1. amorphous InGaZnO4 (cooled at 3 K/ps), Ga atom (with a share of the trapped electrons; neighbours O at 1.84, 1.87 and 1.89 Å; nearest metal In at 2.82 Å; 1.68 Å from the defect) at an O vacancy (charge 0; the missing O was bonded to 1 In and 2 Ga; nearest metals Ga at 1.7 Å, In at 1.9 Å, Ga at 2.4 Å, In at 3.3 Å and Ga at 3.4 Å): r²SCAN (remark: not checked against measurements; a learned potential made the glass; with the core hole its sign may differ) initial-state Ga 1s binding-energy shift (relative to its element's mean in the defect-free film) 0.18 eV, initial-state Ga 1s binding-energy shift (relative to the same atom without the defect) 0.04 eV